Calculated properties

| formula | system | functional | remark | result |
|---|---|---|---|---|
| amorphous In-Ga-Zn oxide (In:Ga:Zn = 1:4:1) | O atom (bonded to 3 Ga at 1.82 to 2.01 Å), defect-free, quenched sample 6 | LAK on r2SCAN geometries | such values missed their lab check; a learned potential made the glass | ¹⁷O QCC (C_Q) 3.53 MHz |
| amorphous 2:3:1 indium-gallium-zinc oxide | O atom (bonded to 4 In; 2.59 Å from the defect) at an O vacancy holding one H (charge +1; as H on metal; the missing O was bonded to 3 In and 1 Ga; nearest metals In at 2.3 Å, In at 2.4 Å, Ga at 2.4 Å, In at 2.5 Å and Ga at 2.8 Å) | HSE06 on r2SCAN geometries | such values missed their lab check; a learned potential made the glass; the sign means little, as η is near 1 | ¹⁷O QCC (C_Q) -2.70 MHz |
| amorphous In-Ga-Zn oxide (In:Ga:Zn = 1:2:1) | O atom (bonded to 1 In and 2 Ga at 1.82 to 2.10 Å) (the 2nd highest in coupling of 3 such), defect-free, quenched sample 5 | r2SCAN with semicore states | such values missed their lab check; a learned potential made the glass | ¹⁷O QCC (C_Q) 5.49 MHz |
| amorphous oxide of In and Ga in the atomic ratio 1:1 | O atom (bonded to 1 In and 2 Ga at 1.86 to 2.15 Å) (the higher in coupling of 2 such), defect-free, quenched sample 6 | LAK on r2SCAN geometries | such values missed their lab check; a learned potential made the glass | ¹⁷O QCC (C_Q) 4.86 MHz |
| non-crystalline InGaZnO4 formed by cooling at 3 kelvin per picosecond | O atom (bonded to 1 In and 3 Zn; 3.49 Å from the defect) at an O vacancy with one H 2.2 Å away (charge -1; as H on metal; the missing O was bonded to 2 Ga and 1 Zn; the metals nearest to the vacant site are Ga at 1.6 Å, Ga at 1.6 Å, Zn at 2.1 Å, Ga at 3.2 Å and Zn at 3.4 Å) | r2SCAN meta-GGA | such values missed their lab check; a learned potential made the glass; metals trap two of the electrons, and in HSE06 such forms are almost never as stable as charge +1; the sign means little, as η is near 1 | ¹⁷O QCC (C_Q) -0.99 MHz; electric field gradient asymmetry parameter 0.94 |
| amorphous 1:1:4 indium-gallium-zinc oxide | O atom (bonded to 1 In, 1 Ga and 1 Zn; 2.60 Å from the defect) at an O vacancy (charge +2; the missing O was bonded to 1 In and 3 Zn; nearest metals Zn at 1.8 Å, Zn at 2.0 Å, Zn at 2.2 Å, In at 2.4 Å and Ga at 3.5 Å) | LAK on r2SCAN geometries | such values missed their lab check; a learned potential made the glass | ¹⁷O QCC (C_Q) 4.58 MHz |
| amorphous oxide of In and Zn in the atomic ratio 1:5 | O atom (bonded to 4 Zn; 2.97 Å from the defect) at an O vacancy (charge +2; the missing O was bonded to 4 Zn; nearest metals Zn at 1.9 Å, Zn at 2.2 Å, Zn at 2.5 Å, Zn at 2.5 Å and Zn at 3.3 Å) | HSE06 on r2SCAN geometries | such values missed their lab check; a learned potential made the glass | ¹⁷O QCC (C_Q) -2.30 MHz |
| amorphous oxide of In and Zn in the atomic ratio 2:1 | O atom (bonded to 3 In; 3.31 Å from the defect) at interstitial H (charge +1; as a hydroxyl; nearest metals In at 2.6 Å, In at 2.7 Å, In at 2.7 Å, Zn at 2.8 Å and In at 2.9 Å) | r2SCAN meta-GGA | such values missed their lab check; a learned potential made the glass; includes a lasting rearrangement of the glass | ¹⁷O QCC (C_Q) 6.07 MHz; electric field gradient asymmetry parameter 0.62 |
| amorphous oxide of In and Ga in the atomic ratio 2:1 | O atom (bonded to 2 In and 1 Ga; 2.99 Å from the defect) at interstitial H (charge -1; as a hydroxyl; nearest metals In at 2.8 Å, In at 2.8 Å, In at 3.0 Å, In at 3.0 Å and In at 3.2 Å) | LAK on r2SCAN geometries | such values missed their lab check; a learned potential made the glass; metals trap two of the electrons, and in HSE06 such forms are almost never as stable as charge +1; includes a lasting rearrangement of the glass | ¹⁷O QCC (C_Q) 5.62 MHz |
| amorphous oxide of In and Ga in the atomic ratio 1:5 | O atom (bonded to 3 Ga; 3.62 Å from the defect) at interstitial H (charge -1; as H on metal; nearest metals Ga at 1.6 Å, Ga at 2.3 Å, Ga at 2.4 Å, Ga at 2.9 Å and In at 3.2 Å) | LAK on r2SCAN geometries | such values missed their lab check; a learned potential made the glass; usually not the lowest form at this charge | ¹⁷O QCC (C_Q) 4.61 MHz |
| amorphous 2:1:3 indium-gallium-zinc oxide | O atom (bonded to 2 In and 1 Ga; 3.82 Å from the defect) at interstitial H (charge +1; as a hydroxyl; nearest metals Zn at 2.4 Å, In at 2.7 Å, In at 2.7 Å, Zn at 2.9 Å and Zn at 3.0 Å) | HSE06 on r2SCAN geometries | such values missed their lab check; a learned potential made the glass | ¹⁷O QCC (C_Q) 5.11 MHz |
| amorphous oxide of Ga and Zn in the atomic ratio 2:1 | O atom (bonded to 3 Ga at 1.88 to 1.94 Å), defect-free, quenched sample 6 | r2SCAN with semicore states | such values missed their lab check; a learned potential made the glass | ¹⁷O QCC (C_Q) 6.00 MHz |